Na$_{5}$PuO$_{5}$ (space group C2/m, #12) was studied in r2SCAN+U, where its computed energy band gap equals 2.03 eV.

Within r²SCAN, G-phase Ti$_{6}$Ni$_{16}$Ge$_{7}$ is found to have a DOS at E$_{F}$ of 0.59 per eV per atom.

Within r²SCAN, Mg$_{2}$Ir$_{3}$Zn (space group P6$_{3}$/mmc, #194) is found to have an average net Bader charge per Mg atom of 1.64 e, an average net Bader charge per Ir atom of -1.21 e and an average net Bader charge per Zn atom of 0.35 e.

Within r2SCAN+rVV10, BaAgBi$_{3}$ (space group Pmn2$_{1}$, #31) is found to have a DOS at E$_{F}$ of 0.43 per eV per atom.

Pd$_{5}$CuGa$_{6}$ (space group Cmmm, #65) was studied in r²SCAN, where its DOS at E$_{F}$ equals 0.26 per eV per atom.

ScRhIn (space group P$\bar{6}$2m, #189) was studied in r²SCAN, where its C11 equals 174 GPa, its C12 equals 130 GPa, its C13 equals 88.8 GPa, its C33 equals 133 GPa and its C44 equals 51.9 GPa.

Zr$_{6}$NiP$_{2}$ (space group P$\bar{6}$2m, #189) was studied in r²SCAN, where its interband contribution to ε$_{2}$ at 3 eV equals 14 and its interband contribution to ε$_{2}$ at 5 eV equals 11.

RbLaSnS4 (space group P21/m) was studied in r2SCAN+rVV10, where its energy separation between the two highest valence bands equals 0.26 eV.

KTl$_{3}$Be$_{2}$F$_{8}$ (space group P$\bar{3}$m1, #164) was studied in r²SCAN, where its mean atomic volume equals 16.5 Å3/atom.

Within r2SCAN+rVV10, Cs$_{7}$Fe$_{4}$Te$_{8}$ (space group Cc, #9) is found to have a m*$_{DOS}$ (electrons) of 12 m_e, a conduction band effective density of states N$_{c}$ at 300 K of 1e+21 cm^-3, an energy separation to the next conduction band of the same spin of 0.00 eV, a valence-band hole effective mass of 11 m_e, a density-of-states mass m$_{d}$* for holes of 6.9 m_e and a hole effective density of states (Nv) at 300 K of 4.6e+20 cm^-3.

Within r2SCAN + SOC, LaFeC$_{2}$ (space group P4$_{1}$, #76) is found to have a magnetocrystalline anisotropy constant of -0.28 MJ/m³ and a magnetic anisotropy ΔE of -0.099 meV per magnetic atom.

LiBrO$_{4}$·3H$_{2}$O (space group P6$_{3}$mc, #186) was studied in r2SCAN+rVV10, where its energy separation between the two highest valence bands equals 0.06 eV.